Computed values

formula  system  method  remark  result
bare, unpassivated (110) RuAl  Al atom (bonded to H and N, and to 2 Ru of the surface) of intact adsorbed AlH3(NMe3), coverage 1.00 per nm²  r2SCAN ΔSCF on r2SCAN+rVV10 geometries  not checked against measurements; partly dissociated, with a bond stretched by over 18%  core-level Al 2p3/2 binding-energy shift (relative to Al bonded to 3 H and N in gaseous AlH3(NMe3), after adding the adsorbate-free surface's work function) -0.97 eV; initial-state part of the Al 2p3/2 shift (relative to Al bonded to 3 H and N in gaseous AlH3(NMe3), after adding the adsorbate-free surface's work function) 1.76 eV; final-state (screening) part of the Al 2p3/2 shift (relative to Al bonded to 3 H and N in gaseous AlH3(NMe3), after adding the adsorbate-free surface's work function) -2.73 eV
bare, unpassivated (110) NiAl  surface Al atom (bonded to 6 Ni and 4 Al, and to O of the adsorbate; 0.1 Å above the adsorbate-free surface's top heavy atom; one of 2 alike) beside intact adsorbed O3, coverage 1.08 per nm²  RPBE ΔSCF on r2SCAN+rVV10 geometries  its lab check passed, but had no case like this; at best metastable, as a reacted form is lower  Al 2p3/2 CLS relative to the substrate component 0.35 eV
amorphous SiO$_{2}$ surface at a coverage of 4.1 F atoms per nm²  Al atom (in CH3AlCl; bonded to C and Cl, and to 2 O of the surface) of reacted AlMe2Cl (split into CH3AlCl (on O) and CH3 (on Si)), coverage 0.69 per nm²  HSE06 ΔSCF on r2SCAN+rVV10 geometries  not checked against measurements; one small patch, and a learned potential made the glass; the surface is metastable, as it has a lower form; other products may be lower  shift in Al 2p3/2 binding energy from that of Al bonded to 2 C and Cl in gas-phase dimethylaluminum chloride (DMAC) -0.03 eV
bare α-Al$_{2}$O$_{3}$ (0001) substrate  surface Al atom (bonded to H and 3 O; 0.5 Å above the adsorbate-free surface's top heavy atom) beside reacted Si2H6 (split into H5Si2 (on O) and H (on Al)), coverage 0.73 per nm²  HSE06 ΔSCF on r2SCAN+rVV10 geometries  its lab check passed, but had no case like this; other products may be lower  Al 2p3/2 CLS relative to the substrate component -0.18 eV
AlN(10-10), with one NH2 on each top Al and one H on each top N  Al atom (in C3H9AlNO; bonded to O and N, and to 2 N of the surface) of the adsorbed product of the step N-AlMe(OiPr)* + NH3 → N-Al(NH2)(OiPr)* + CH4 (earlier: AlMe2(OiPr) monomer binds at N-H and loses Me as CH4), coverage 1.08 per nm²  HSE06 ΔSCF on r2SCAN+rVV10 geometries  not checked against measurements; the product may have lower forms  ΔBE(Al 2p3/2) vs. Al bonded to O and 2 C in AlMe2(OiPr) gas -1.77 eV